DFT results

Formula; Case; Method; Remark; r(O-Si) [Å]; Surface–adsorbate O–Zr bond length [Å]
α-cristobalite SiO2(101) surface with 4.9 single silanol groups per nm²; "surface O atom (bonded to Si, and to Zr of the adsorbate; 0.4 Å below the adsorbate-free surface's top heavy atom) beside the adsorbed product of the step O-Zr(NMe2)3* + O3 → O-Zr(NMe2)2(NMeCH2-OOOH)* (earlier: Zr(NMe2)4 binds at O-H and loses NMe2 as HNMe2), at a coverage of 0.61/nm²"; r2SCAN+rVV10; the product may have lower forms; 1.60; 2.00